O_i in a supercell of m-ZrO$_2$(010) between TiN(001) electrode slabs (9.2 Å from the electrode's outer plane at interface 2, in the monoclinic ZrO2, 9.2×10¹³ per cm²) was studied in r2SCAN (remark: one site in one model; the defect moves or rebonds away from this site; includes a wider rearrangement of the stack; a lone defect's would differ; only one void was searched; not checked against measurements), where its defect formation energy for electrons exchanged with the electrode Fermi level, with respect to O$_2$ molecules equals -4.10 eV.
Within dielectric-dependent range-separated hybrid r²SCAN, CO-for-Se substitution in a suspended 2H-MoSe$_2$ monolayer (remark: the defect holds the carrier little better than the perfect sheet does; such values missed their lab check) is found to have a (-1/-2) charge transition level above the VBM of 2.56 eV, a (-1/-2) charge transition level below the CBM of -0.12 eV and a (-1/-2) charge transition level relative to the vacuum level of -3.43 eV.
An ordered monolayer of the alcohol C12H26O (R-OH → RO* + H*, R = dodecyl, H* on a surface anion) on clean Cu$_2$O(111) surface (3.23 molecules per nm², 1 per cell) was studied in rev-vdW-DF2 (remark: not checked against measurements; a non-stoichiometric surface may be more stable; protons moved, so the layer isn't quite the equation's product; includes a rearrangement of the surface), where its reaction energy per molecule relative to the uncoated surface and gas-phase molecules (negative = favorable) equals -2.07 eV and its area-normalised energy of reaction between the uncoated substrate and the vapour (negative when exothermic) equals -6.7 eV/nm².
A lanthanum substitutional on magnesium in ordered Mg$_{0.125}$Zn$_{0.875}$Se [F-43m, #216] (an ordered alloy, in the growth that favours it most, with chemical potentials relative to the elements of -3.31 eV for La and -1.26 eV for Mg) was studied in r²SCAN with HSE06 band edges (remark: not checked against measurements), where its formation energy in the +1 charge state with the Fermi level at the valence band maximum equals 0.41 eV, its formation energy in the -1 charge state with the Fermi level at the valence band maximum equals 6.07 eV and its formation energy for E$_F$ in the middle of the band gap equals 1.66 eV.
Within HSE06, Ge on Zr's site in monoclinic ZrO2 [P21/c] (charge -1, spin 1/2, about C1 symmetry, nucleus: Ge with 3 O at 1.84 to 1.87 Å, part of the defect and with the most spin) (remark: this charge is never the stable one) is found to have a C$_Q$(⁷³Ge) of 31.4 MHz, a η$_{EFG}$ of 0.53, a ∫(ρ↑ − ρ↓) dV over the atom's Voronoi cell of 0.491 electrons, a s-projected spin magnetization within the atom's PAW sphere of 0.298 electrons, a p-projected spin magnetization within the atom's PAW sphere of 0.142 electrons and a d-projected spin magnetization within the atom's PAW sphere of -0.001 electrons.
Bis(ethylcyclopentadienyl)ruthenium adsorbed on a full inhibitor layer of acetic acid (bound by AcOH + NH2* → C2H3O2* + NH3; 4.3 per nm²), less one molecule per cell, on amorphous Si3N4 with 4.3 NH2 and 4.3 NH per nm² (1.16 nm² cell) was studied in rev-vdW-DF2//r²SCAN+rVV10 (remark: not checked against measurements; one patch of a glass that a learned potential made; the slab has a lower form), where its molecular adsorption energy (negative if bound) equals -0.81 eV.
Within RPBE ΔSCF on r²SCAN+rVV10 geometries, an O atom (bonded to N) of gaseous nitrosyl fluoride (FNO) (isolated molecule) is found to have an O 1s ionization potential (IP, relative to vacuum, aligned to one experimental line) of 543.51 eV and a shift in O 1s core ionisation energy relative to oxygen attached to 2 H in H$_2$O gas of 3.62 eV.
An In atom (bonded to 5 O; 3.70 Å from the defect) at an O vacancy holding two H (charge 0; as two H on metals; the missing O was bonded to 3 Zn; nearest metals Zn at 1.6 Å, Zn at 2.1 Å, Zn at 2.3 Å, Zn at 3.1 Å and In at 3.7 Å) in amorphous InGaZnO$_4$ quenched at 270 K/ps was studied in r2SCAN (remark: not checked against measurements; a learned potential made the glass; with the core hole its sign may differ), where its In 1s binding energy shift in the initial-state approximation, relative to the In mean in the pristine film equals -0.19 eV and its initial-state In 1s core-level binding energy shift relative to the same atom in the defect-free structure equals 0.03 eV.
Within harmonic transition-state theory on rev-vdW-DF2, the reaction Ir(MeCp)(chd)* → Ir(chd)* + (MeCp)* on Ir(111) (chd: 1,3-cyclohexadiene) (remark: this method missed its lab check on barriers; the path may rise further; only an estimate, as no saddle converged) is found to have a log10 of the forward rate coefficient in s⁻¹ at 200 °C of 9.7, a log10 of the forward rate coefficient in s⁻¹ at 300 °C of 10.1, a log10 of the forward rate coefficient in s⁻¹ at 400 °C of 10.4, a log10 of the reverse rate constant in s⁻¹ at 300 °C, per site at unit coverages of -15.3 and a log10 of the reactive sticking probability at 300 °C of 0.0.
the reaction Ti(N(CH3)2)* + H* → Ti* + HN(CH3)2* on Si-terminated C49-TiSi2(021) (axes a < c < b) was studied in harmonic transition-state theory on r²SCAN+rVV10//rev-vdW-DF2 (remark: the same calculation in rev-vdW-DF2 missed its lab check on barriers), where its log10 of the forward rate constant in s⁻¹ at 200 °C, per site at unit coverages equals -10.6, its log10 of the forward rate constant in s⁻¹ at 300 °C, per site at unit coverages equals -6.7, its log10 of the forward rate constant in s⁻¹ at 400 °C, per site at unit coverages equals -4.0 and its log10 of the reverse rate constant in s⁻¹ at 300 °C, per site at unit coverages equals 2.6.
the reaction MoO2Cl2* + Si* → MoO2Cl* + SiCl* on Si-terminated tetragonal MoSi2(112) precovered with 12.1 O per nm² (1.24 nm² cell) was studied in rev-vdW-DF2 (remark: this method puts whole depositions too far uphill; the surface itself rearranges; an adsorbed state may be short-lived; it may split as it lands; the layer rearranges into a higher form than its reference, and a lower one may exist; the layer rearranges into a lower form than its reference; the layer has a lower arrangement that the search missed; may include a further rebuilding of the surface), where its reaction energy at infinite separation of the adsorbed species equals 0.28 eV.
Within r²SCAN+rVV10, a single W adatom on one layer of pseudomorphic Ir on Ru(0001) (remark: not checked against measurements; the added element's arrangement is assumed) is found to have an E$_d$ (hopping, easiest direction) of 0.697 eV.
Within r2SCAN, Hf$_{0.75}$Zr$_{0.25}$O$_2$ (polar orthorhombic Pca2₁) doped with Al on 12.5% of the cation sublattice and charge-balanced by vacancies on 3.12% of O sites (stress-free, one quasi-random Hf21Zr7Al4O62 cell, single domain, axis 1 the long one and 3 along the polarization as counted from fluorite) (remark: not checked against measurements) is found to have a second-order elastic constant C44 of 80 GPa, a second-order elastic constant C55 of 31 GPa and a second-order elastic constant C66 of 83 GPa.
A Si atom (bonded to O and 3 C) of intact adsorbed SiMe3(OMe) on bare Cu(111) surface (coverage 1.14 per nm²) was studied in r²SCAN ΔSCF on r²SCAN+rVV10 geometries (remark: not checked against measurements; the hole is probably overscreened in this small cell), where its core-level Si 2p3/2 binding-energy shift (relative to Si bonded to O and 3 C in gaseous SiMe3(OMe), after adding the adsorbate-free surface's work function) equals -0.24 eV and its final-state (screening) part of the Si 2p3/2 shift (relative to Si bonded to O and 3 C in gaseous SiMe3(OMe), after adding the adsorbate-free surface's work function) equals -1.58 eV.
Within transition-state theory on rev-vdW-DF2//r²SCAN+rVV10, the ligand transfer F* + SiCl4 → Cl* + SiFCl3, which hands Cl to a top Zr atom (originally bonded to 6 F) on β-ZrF$_4$ (100) surface (1.54 nm² cell) (remark: r2SCAN+rVV10 missed its lab check on barriers) is found to have a log10 of the rate of passing over the activation barrier in s⁻¹ per available site, gas reactant at 1 Torr, 150 °C of -7.3, a log10 of the rate of passing over the activation barrier in s⁻¹ per available site, gas reactant at 1 Torr, 250 °C of -5.9, a log10 of the rate of passing over the activation barrier in s⁻¹ per available site, gas reactant at 1 Torr, 350 °C of -4.9, a log10 k (k in s⁻¹) at 150 °C, starting from the adsorbed state of 0.8, a log10 k (k in s⁻¹) at 250 °C, starting from the adsorbed state of 2.9 and a log10 k (k in s⁻¹) at 350 °C, starting from the adsorbed state of 4.3.
Within r²SCAN ΔSCF on r²SCAN+rVV10 geometries, a surface Ga atom (bonded to 4 O; 1.6 Å below the surface's top heavy atom; one of 4 alike) of hydroxylated β-Ga2O3(010), with 5.8 terminal OH and 5.8 bridging OH per nm² (remark: its lab check passed, but had no case like this; its calibration, in a metal, may not carry over) is found to have a Ga 2p3/2 ionization potential (IP, relative to vacuum, aligned to one experimental line) of 1122.52 eV.
Within HSE06, tetragonal (P42/nmc) Hf0.5Zr0.5O2 with Ga on 6.25% of the cation sites, Sc on 6.25% of the cation sites and compensating vacancies on 3.12% of the O sites (stress-free, one quasi-random Hf14Zr14Ga2Sc2O62 cell) (remark: the same calculation in r2SCAN+rVV10 missed its lab check) is found to have a one third of the trace of the static dielectric tensor at fixed strain of 30.3, a minimum principal static dielectric constant (clamped, constant strain) of 25.6, an intermediate principal static dielectric constant at constant strain of 31.7 and a largest principal static dielectric constant at fixed strain of 33.6.
the reaction MoCp(CO)(NO)* → MoCp(CO)* + NO* on Mo(110) was studied in harmonic transition-state theory on r²SCAN+rVV10//rev-vdW-DF2 (remark: the same calculation in rev-vdW-DF2 missed its lab check on barriers; close to its periodic image, so may depend on the cell's size; an earlier saddle may be higher), where its log10 of the reverse rate constant in s⁻¹ at 300 °C, per site at unit coverages equals 7.3.
Within r²SCAN on r²SCAN+rVV10 geometries, a surface N atom (bonded to 3 Al, and to W of the adsorbate; 0.1 Å above the adsorbate-free surface's top heavy atom) beside intact adsorbed WF6 on clean AlN(10-10) (coverage 1.08 per nm²) (remark: partly dissociated, with a bond stretched by over 18%; at best metastable, as a reacted form is lower) is found to have a ground-state q$_{Bader}$(N) of -1.80 e.
GaN(0001), with NH2 on three in four of the top Ga atoms and NH3 on the rest, after replacing 2.9 NH2 per nm² by F (1.05 nm² cell) was studied in r²SCAN+rVV10 (remark: the polar slab has an unscreened field), where its broken back-bond count per simulation cell equals 0.0.
Within r²SCAN+rVV10, wurtzite AlN with Zn on 8.33% of the cation sites and Zr on 8.33% of the cation sites ((0001) film at +3% biaxial strain, one quasi-random Al40Zn4Zr4N48 cell) is found to have a volumetric mass density of 3.654 g/cm³, an effective polar phonon frequency perpendicular to c of 584 cm⁻¹ and an effective polar phonon frequency for E ∥ c of 495 cm⁻¹.
Within r²SCAN + a Boltzmann size-effect model, aluminium diboride [P6/mmm, #191] ((10-10) top surface, current along [-12-10], single crystal with fully diffuse surfaces) (remark: not checked against measurements; its bulk resistivity comes from a calculation that missed its lab check) is found to have a thin-film resistivity at 295 K and 5 nm thickness of 16.3 micro-ohm cm, a thin-film resistivity at 295 K and 10 nm thickness of 10.5 micro-ohm cm and a thin-film resistivity at 295 K and 20 nm thickness of 7.34 micro-ohm cm.
The reaction H* + H* → H2(g) (recombinative desorption) at neighbouring atoms of two dimers in one row (Ge-H and Ge-H) on H-covered Ge(001)-2×1, with one P atom as the first atom's partner in its dimer (no H on P, 2.56 nm² cell) was studied in r²SCAN+rVV10, where its zero-point correction to the activation barrier equals -0.09 eV and its zero-point correction to ΔE$_{rxn}$, to the separated products equals -0.14 eV.
The ligand transfer F* + SiCl4 → Cl* + SiFCl3, which hands Cl to a top Hf atom (originally bonded to 5 F and 3 O; already with 2 Cl in place of as many F; already 2.8 Å from its original site) on fluorinated monoclinic HfO2(-111), with 18.3 F per nm² (1.31 nm² cell) was studied in r²SCAN+rVV10 (remark: the starting surface has a lower form; the surface is metastable, as it has a lower form), where its r(Cl-Hf) at the TS, bond formed equals 2.53 Å, its r(Si-F) at the TS, bond formed equals 1.70 Å, its r(Si-Cl) at the TS, bond broken equals 2.41 Å, its F–Hf distance at the saddle point, shorter of two bonds broken by the reaction equals 2.30 Å, its F-Hf interatomic distance at the saddle point, longer of two bonds the reaction breaks equals 3.90 Å and its lower-bound estimate of the imaginary harmonic frequency at the transition state equals 51 cm⁻¹.